Within rev-vdW-DF2, chd adsorbed on Mo(110) precovered with 2.7 CH2CHCH2 per nm² (1.12 nm² cell, chd: 1,3-cyclohexadiene) is found to have a shortest bond from adsorbate C to surface Mo of 2.22 Å, a shortest bond from adsorbate H to surface Mo of 2.04 Å, a longest C-C bond length within the adsorbate of 1.52 Å and a C-H bond length within the adsorbate of 1.14 Å.